| Crystal | Symmetry | Functional | Remark | Result |
|---|---|---|---|---|
| Cs<sub>2</sub>GeF<sub>4</sub> | #11 | r2SCAN meta-GGA | - | mean Bader charge on cesium atoms 0.91 e; mean Bader charge on germanium atoms 1.42 e; mean Bader charge on fluorine atoms -0.81 e |
| MgIrIn<sub>4</sub> | #140 | r2SCAN meta-GGA | metallic, and in good metals electrons carry most of the heat | bulk-to-shear modulus ratio 2.95; longitudinal elastic wave velocity (v<sub>l</sub>) 3.62 km/s; shear wave velocity 1.75 km/s; average sound speed v<sub>avg</sub> 1.97 km/s; Debye temperature θ<sub>D</sub> 210 K; κ<sub>L</sub>,min 0.51 W/mK |